Computed values

Within r²SCAN+rVV10, the reaction O-H* + TiCl4 → O-TiCl3* + HCl (first ligand exchange) on monoclinic HfO<sub>2</sub>(001) bearing 7.6 bridging OH per nm² (hydroxylated) (1.06 nm² cell) is found to have a new Ti-O bond length in the product of 1.81 Å. Within r²SCAN+rVV10, the reaction (O)2Ti(OiPr)2* + H2O → (O)2Ti(OH)(OiPr)* + iPrOH (co-reactant's ligand exchange; following O-H* + Ti(OiPr)4 → O-Ti(OiPr)3* + iPrOH and then O-H* + O-Ti(OiPr)3* → (O)2Ti(OiPr)2* + iPrOH; the grafted Ti is bonded to two O of the surface) on hydroxylated anatase TiO2(001), with 4.7 terminal OH per nm² (1.28 nm² cell) is found to have a length of the newly formed Ti-O bond in the product of 1.83 Å and a length of the newly formed H-O bond in the product of 0.97 Å.